DFT results

r²SCAN+rVV10 run on RuCpEt(CO)2 adsorbed on amorphous SiO2 with 4.1 OH per nm², coverage 0.69 per nm², intact (remark: this method missed its lab check; one small patch, and a learned potential made the glass; the surface is metastable, as it has a lower form) finished: electronic adsorption energy ΔE_ads, exothermic negative = -0.97 eV